formula  symmetry  functional  remark  result
tetragonal Cs2Pb2Cl3Br3  P4mm  r2SCAN+rVV10+SOC  doubtful: it includes the strain energy of another functional's geometry  E_form -1.67 eV atom⁻¹
cubic ScRuCd2  Fm-3m  DFT-PBEsol  -  mean atomic volume 17.7 Å^3/atom